Calculated properties

## GeSiO4 in Cmmm, +1.6% uniaxial strain along [100]
PBEsol results
lowest q = 0 optical phonon frequency ν_opt (minus sign if imaginary): 186.3 cm-1
average ε∞: 3.901

## ordered Mg0.5Zn0.5Se in P3m1, No. 156, uniaxial strain ∥ [11-20]: +2.25%, transverse dimensions constant
PBE results
lowest q = 0 optical phonon frequency ν_opt (minus sign if imaginary): 54.71 cm-1
average ε∞: 5.912
directionally averaged long-wavelength refractive index: 2.431

## ordered Ta0.4Nb0.6N in P-6m2, No. 187, under biaxial strain of -1.5% in the (0001) plane
r2SCAN results
lowest q = 0 optical phonon frequency ν_opt (minus sign if imaginary): 94.67 cm-1

## AlCu in P-6m2, No. 187, +1% uniaxial deformation along [1-100]
PBEsol results
lowest q = 0 optical phonon frequency ν_opt (minus sign if imaginary): 181.5 cm-1

## 1T-tantalum diselenide in P-3m1, No. 164, under biaxial strain of +1% in the (0001) plane
optB88-vdW results
lowest q = 0 optical phonon frequency ν_opt (minus sign if imaginary): 127.0 cm-1

## ordered KCl0.5Br0.5 in R-3m, No. 166, under biaxial strain of +0.75% in the (0001) plane
PET-OMat-S (machine-learned potential) results
lowest q = 0 optical phonon frequency ν_opt (minus sign if imaginary): 76.86 cm-1

## ordered Sn0.5Ge0.5Te in R-3m, No. 166, under biaxial strain of +2.4% in the (0001) plane
LDA results
lowest q = 0 optical phonon frequency ν_opt (minus sign if imaginary): -64.74 cm-1

## B20 cobalt monogermanide in P213, No. 198, under 2 GPa pressure
PET-MAD-S 1.6 (machine-learned potential) results
lowest q = 0 optical phonon frequency ν_opt (minus sign if imaginary): 141.9 cm-1

## Ge5Si in P3m1
PBE results
lowest q = 0 optical phonon frequency ν_opt (minus sign if imaginary): 56.46 cm-1

## Co2FeZn in P4/mmm, No. 123
MACE-MPA-0 (machine-learned potential) results
lowest q = 0 optical phonon frequency ν_opt (minus sign if imaginary): 174.7 cm-1

## potassium palladium(II) chloride in P4/mmm, No. 123
LDA results
lowest q = 0 optical phonon frequency ν_opt (minus sign if imaginary): 95.07 cm-1

## SnSrHf2O6 in Pmm2, No. 25
PBE results
lowest q = 0 optical phonon frequency ν_opt (minus sign if imaginary): 48.66 cm-1

## ordered Si0.5Ge0.5 in R-3m, No. 166, +2% (0001) biaxial strain, out-of-plane dimension fixed
GFN1-xTB (tight binding) results
lowest q = 0 optical phonon frequency ν_opt (minus sign if imaginary): 73.13 cm-1

## SnGe2SiO8 in Cmm2
PBEsol results
lowest q = 0 optical phonon frequency ν_opt (minus sign if imaginary): 143.6 cm-1

## SnBi2Sb2Te7 in P-3m1, No. 164, under 0.5 GPa pressure
PET-OMat-S+D3(BJ) (machine-learned potential) results
lowest q = 0 optical phonon frequency ν_opt (minus sign if imaginary): 20.41 cm-1

## calcium nitride chloride in R-3m, No. 166, uniaxial strain ∥ [0001]: -3%, transverse dimensions constant
PBEsol results
lowest q = 0 optical phonon frequency ν_opt (minus sign if imaginary): 149.5 cm-1
average ε∞: 4.836